Simulation summary

Compound, System, Theory, Remark, Result
a-InGaZnO4 (cooling rate 3 K/ps), "O atom (bonded to 1 Ga and 2 Zn at 1.80 to 1.98 Å), melt-quench model no. 7, without defects", LAK on r²SCAN geometries, such values missed their lab check; a learned potential made the glass, quadrupole coupling C_Q of ¹⁷O 5.07 MHz
a-InGaZnO (In:Ga:Zn = 1:3:6), "O atom (bonded to 2 Ga and 1 Zn at 1.83 to 1.91 Å), melt-quench model no. 1, without defects", HSE06 on r²SCAN geometries, such values missed their lab check; a learned potential made the glass, quadrupole coupling C_Q of ¹⁷O 4.88 MHz
amorphous In-Ga-Zn oxide (In:Ga:Zn = 1:3:2), "O atom (bonded to 3 Ga; 3.73 Å from the defect) at interstitial H (charge +1; as a hydroxyl; nearest metals Ga at 2.5 Å, In at 2.6 Å, Zn at 2.7 Å, Ga at 2.9 Å and Ga at 3.3 Å)", r2SCAN, such values missed their lab check; a learned potential made the glass, quadrupole coupling C_Q of ¹⁷O 5.05 MHz; field-gradient asymmetry η 0.27
amorphous In-Ga-Zn oxide (In:Ga:Zn = 1:1:2), "O atom (bonded to 2 Ga and 1 Zn; to 1 In, 2 Ga and 1 Zn without the defect; 3.96 Å from the defect) at interstitial H (charge -1; as a hydroxyl; nearest metals Zn at 2.3 Å, Zn at 2.4 Å, In at 2.5 Å, Zn at 2.8 Å and Zn at 3.1 Å)", r2SCAN, "such values missed their lab check; a learned potential made the glass; metals trap two of the electrons, and in HSE06 such forms are almost never as stable as charge +1", quadrupole coupling C_Q of ¹⁷O 4.69 MHz; field-gradient asymmetry η 0.67